When BaSc₂Ac₂O₇ (I4/mmm) is calculated with PBE, the mean atomic volume is 15.3 A^3/atom.

We ran PBE on Sr₂CrMoO₆ (Fm3̄m) and found that its mean atomic volume is 12.1 A^3/atom.

We ran r2SCAN on Bi₄CuCoO₈ (P2/c) and found that its mean atomic volume is 14.9 A^3/atom.

When NiMnO(AsO₄) (C2/c) is calculated with r²SCAN+U, the mean atomic volume is 11.6 A^3/atom.